Q: What does rev-vdW-DF2//r2SCAN+rVV10 give for the reaction C4H11O3Si* + H2 → Si(nBu)(OH)3 + H* at a full inhibitor layer of butyltrihydroxysilane (bound by Si(nBu)(OH)3 + OH* → SiC4H11O3* + H2O; 3.6 per nm²) on amorphous Al2O3 with 7.2 OH/nm² (1.11 nm² cell) (remark: r2SCAN+rVV10 missed its lab check on layers' densities and losses; one patch of a glass that a learned potential made; the slab has a lower form)?
A: The activation barrier (from the adsorbed state) is 2.19 eV, the transition-state energy (relative to the separated reactants) is 2.17 eV, the reaction energy (from the separated reactants to the adsorbed products) is 1.67 eV, the reaction energy (from the separated reactants to the separated products) is 2.79 eV and the desorption energy of the gaseous product is 1.12 eV.

Q: What does optB88-vdW//r2SCAN+rVV10 give for the reaction Co(iPr-amd)2 → C16H33CoN4* + H* (by C-H scission; Co(iPr-amd)2 = bis(N,N'-diisopropylacetamidinato)cobalt) on bare Cu(111) (1.48 nm² cell) (remark: r2SCAN+rVV10 missed its lab check on barriers; a lower, reacted state exists; the adsorbed molecule has a nearly broken bond)?
A: The activation barrier (from the adsorbed state) is 0.94 eV.

Q: What does r2SCAN+rVV10 give for the reaction Ru(C6H6)(chd) → C12H13Ru* + H* (by C-H scission; Ru(C6H6)(chd) = (benzene)(1,3-cyclohexadiene)ruthenium) on TiN(111) with θ(O) = 1 at the next N sites and θ(H) = 1/3 on top of the O (0.93 nm² cell) (remark: not checked against measurements; other bonds change too)?
A: The reaction energy (from the separated reactants to the adsorbed products) is 1.11 eV.

Q: What does transition-state theory on HSE06-D3(BJ)//r2SCAN+rVV10 give for the reaction O-H* + Hf(NEtMe)4 → O-Hf(NEtMe)3* + HNEtMe (Hf(NEtMe)4 = tetrakis(ethylmethylamido)hafnium) on hydroxylated monoclinic HfO2(-111), with 2.3 terminal OH and 2.3 bridging OH per nm² (1.31 nm² cell, gas at 10 Pa) (remark: r2SCAN+rVV10 missed its lab check on sticking probabilities)?
A: The Arrhenius activation energy of the reaction from the adsorbed state (250 °C) is 0.15 eV, the log10 of the rate constant of the reaction from the adsorbed state in s⁻¹ (250 °C) is 10.8, the log10 of the reverse rate constant in s⁻¹ (250 °C) is 4.2 and the log10 of the reaction probability per collision (250 °C) is 0.0.

Q: What does transition-state theory on rev-vdW-DF2//r2SCAN+rVV10 give for dicobalt hexacarbonyl tert-butylacetylene adsorbed on a full inhibitor layer of aniline (bound by aniline → C6H6N* + ½ H2; 1.9 per nm²) on clean (0001) facet of Ru (1.57 nm² cell, gas at 10 Pa) (remark: not checked against measurements; with estimated vibrations)?
A: The log10 of the equilibrium fractional coverage by the intact molecule, ignoring reactions (250 °C) is -6.7.

Task: estimate the r2SCAN+rVV10 result for the reaction O-H* + HfCpCl3 → O-HfCl3* + CpH (HfCpCl3 = trichloro(cyclopentadienyl)hafnium) on native-oxide model for ruthenium consisting of a disordered RuO2 layer on Ru(0001) with 3.8 OH per square nanometre (1.57 nm² cell) (remark: not checked against measurements; one patch of a glass that a learned potential made).
Answer: reaction energy (from the separated reactants to the adsorbed products) -1.74 eV, reaction energy (from the separated reactants to the separated products) -0.82 eV and desorption energy of the gaseous product 0.91 eV

Q: What does transition-state theory on ωB97M-V//r2SCAN+rVV10 give for trimethylgallium adsorbed on a full inhibitor layer of (dimethylamino)trimethylsilane (bound by SiMe3(NMe2) + H* → SiC3H9* + C2H7N; 2.8 per nm²) on amorphous SiO2 with 4.1 OH/nm² (1.45 nm² cell) (remark: not checked against measurements; one patch of a glass that a learned potential made; the slab has a lower form; with estimated vibrations)?
A: The Arrhenius activation energy of molecular desorption (250 °C) is 0.51 eV, the log10 of the rate constant of molecular desorption in s⁻¹ (150 °C) is 10.0, the log10 of the rate constant of molecular desorption in s⁻¹ (250 °C) is 11.2 and the log10 of the rate constant of molecular desorption in s⁻¹ (350 °C) is 12.0.

Task: estimate the transition-state theory on optB88-vdW//r2SCAN+rVV10 result for dimethylbis(methylcyclopentadienyl)hafnium adsorbed on amorphous MoO3 with 4.1 OH/nm² (model of the native oxide on Mo) (1.46 nm² cell) (remark: not checked against measurements; one patch of a glass that a learned potential made).
Answer: Arrhenius activation energy of molecular desorption (250 °C) 1.03 eV, log10 of the rate constant of molecular desorption in s⁻¹ (150 °C) 5.3, log10 of the rate constant of molecular desorption in s⁻¹ (250 °C) 7.6, log10 of the rate constant of molecular desorption in s⁻¹ (350 °C) 9.2 and log10 of the rate constant of molecular desorption in s⁻¹ (450 °C) 10.3

Q: What does rev-vdW-DF2//r2SCAN+rVV10 give for MoO2Cl2 adsorbed on a full inhibitor layer of aniline (bound by aniline → C6H6N* + ½ H2; 3.9 per nm²) on uncovered cubic TaN(100) in a distorted form (1.54 nm² cell) (remark: not checked against measurements; its electronic state is in doubt; the adsorbed precursor is ionized, so this holds only at about one per cell; the ideal slab's distortion is peculiar to this cell)?
A: The molecular adsorption energy (negative if bound) is -1.13 eV.

Task: estimate the transition-state theory on rev-vdW-DF2//r2SCAN+rVV10 result for the reaction [C6H5O3P]H* + Hf(NMe2)4 → [C6H5O3P]Hf(NMe2)3* + HNMe2 (Hf(NMe2)4 = tetrakis(dimethylamido)hafnium) at a full inhibitor layer of phenylphosphonic acid (bound by PhPO3H2 → PC6H6O3* + ½ H2; 2.0 per nm²) on clean (110) facet of W (1.48 nm² cell, gas at 10 Pa) (remark: not checked against measurements; an upper limit; with estimated vibrations).
Answer: log10 of the reaction probability per collision (250 °C) 0.0

Q: What does transition-state theory on HSE06-D3(BJ)//r2SCAN+rVV10 give for tetrakis(ethylmethylamido)hafnium adsorbed on amorphous Si3N4 slab terminated by F (4.3 per nm²) and NH (4.3 per nm²) (1.16 nm² cell, gas at 10 Pa) (remark: not checked against measurements; crowded by its periodic images; one patch of a glass that a learned potential made; the slab has a lower form)?
A: The log10 of the equilibrium fractional coverage by the intact molecule, ignoring reactions (250 °C) is -4.9.

Task: estimate the r2SCAN+rVV10 result for H2 adsorbed on a full inhibitor layer of 3-hexyne (bound by hexyne → C6H9* + H*; 2.6 per nm²) on pristine C54-TiSi2(001) (1.57 nm² cell) (remark: the slab has a lower form).
Answer: shortest distance from the molecule's H to the surface's Ti 1.93 Å, elongation of the molecule's most stretched H-H bond on adsorption 9 % and net Bader charge of the adsorbed molecule -0.14 e